Calculated properties

an YGe2NbO6(010) slab in Amm2, orthorhombic (12.4 Å film) was studied in r2SCAN+D3(BJ)-ATM, where its ionization energy equals 6.29 eV.

A sheet of Hf2TiSnS8 in C2/m, monoclinic (2 layers) was studied in optB88-vdW, where its ionization energy equals 6.76 eV.

a zinc germanium nitride(11-20) slab in R3m, rhombohedral (4.8 Å film) was studied in DFT (r2SCAN), where its ionization energy equals 5.77 eV.

Within DFT (LDA), a sheet of WO2F2 in Cc (2 layers) is found to have an ionization energy of 9.01 eV.

Within hybrid DFT (HSE06), a ferrous fluoride(110) slab in C2/m, monoclinic (12.0 Å film) (remark: not the ground state) is found to have an ionization energy of 5.29 eV.

Within DFT (PBEsol), a Cu3Nb2O8(010) slab in P-1, triclinic (4.8 Å film) (remark: not the ground state) is found to have an ionization energy of 7.75 eV.

Within HSE12, a sheet of Ge2AlTaO6 is found to have an ionization energy of 6.77 eV.

an AlHfNbO6(100) slab in P42nm, tetragonal (9.3 Å film) was studied in DFT (LDA), where its ionization energy equals 7.91 eV.

a hexagonal YH3O3(0001) slab (3.5 Å film) was studied in SCAN, where its ionization energy equals 6.21 eV.

an ordered Si0.5Ge0.5(001) slab in Pmma, orthorhombic (16.6 Å film, hydrogen-capped) was studied in SCAN+rVV10, where its ionization energy equals 4.73 eV.

Within DFT (PBEsol), the (010) surface of MgTe2 in Pnnm (14.1 Å film) is found to have an ionization energy of 4.75 eV.

The (11-20) surface of KVSe2 in P63/mmc (6.9 Å film) was studied in WC (remark: doubtful: the cells may differ in a second way, such as a distortion that only some of them made, so their differences needn't come from the stated change), where its ionization energy equals 2.86 eV.

a LiMgCl2Br(001) slab in P21/m, monoclinic (9.0 Å film) was studied in DFT (PBEsol), where its ionization energy equals 7.79 eV.

Within hybrid DFT (HSE06), a monoclinic yttrium(III) oxide(001) slab in C2/m, monoclinic (22.5 Å film) is found to have an ionization energy of 3.17 eV.

Within GAM, a CsTiSeS2(100) slab in P-1, triclinic (5.4 Å film) is found to have an ionization energy of 4.73 eV.

an YBiV2O8(100) slab in I-4m2, tetragonal (3.6 Å film) was studied in r2SCAN+rVV10, where its ionization energy equals 7.27 eV.

Within DFT (PBEsol), the (11-20) surface of PbSnPo2 in R-3m (4.6 Å film) is found to have an ionization energy of 4.29 eV.

Within mBEEF, a FrCdP(100) slab in P4/nmm, tetragonal (11.2 Å film) is found to have an ionization energy of 3.21 eV.

Within hybrid DFT (HSE06), an ordered AlAs0.6Sb0.4(010) slab in Cm, monoclinic (8.3 Å film) is found to have an ionization energy of 5.56 eV.

a PdTl2Cl6(111) slab in Fm-3m, cubic (11.2 Å film) was studied in HSE03, where its ionization energy equals 7.72 eV.

an ordered HgSe0.5Te0.5(110) slab in Pmn21, orthorhombic (12.0 Å film) was studied in HSE12s, where its ionization energy equals 5.89 eV.

a Cu2HfS3(010) slab in P21/m, monoclinic (9.1 Å film) was studied in HISS, where its ionization energy equals 6.03 eV.

Within hybrid DFT (HSE06), a sheet of ordered PtS1.5Se0.5 is found to have an ionization energy of 6.75 eV.

Within DFT (LDA), the (110) surface of RbTlS in C2/m (4.2 Å film) is found to have an ionization energy of 3.83 eV.

Within HSE12, a Ca2PbBr6(10-11) slab in P-31m, trigonal (9.0 Å film) is found to have an ionization energy of 7.79 eV.

A sheet of UB2O6 in C2 (2 layers) was studied in rVV10, where its ionization energy equals 8.17 eV.

Within vdW-DF-cx, an IrBiO4(001) slab in P21/c, monoclinic (3.7 Å film) is found to have an ionization energy of 5.25 eV.

Within hybrid DFT (HSE06), an InAl2P2As(010) slab in Cm, monoclinic (8.0 Å film) is found to have an ionization energy of 5.99 eV.

Within DFT (PBEsol), a lithium antimonate(11-20) slab in R-3c, rhombohedral (10.4 Å film) is found to have an ionization energy of 7.37 eV.

Within DFT (r2SCAN), a Li3TbBi2(10-10) slab in P-3m1, trigonal (8.0 Å film) is found to have an ionization energy of 3.66 eV.

Within DFT (r2SCAN), an ordered Hg0.6Zn0.4Te(010) slab in Imm2, orthorhombic (11.2 Å film) is found to have an ionization energy of 5.18 eV.

Within hybrid DFT (HSE06), an iridium tetrafluoride(010) slab in Fdd2, orthorhombic (11.9 Å film) is found to have an ionization energy of 7.54 eV.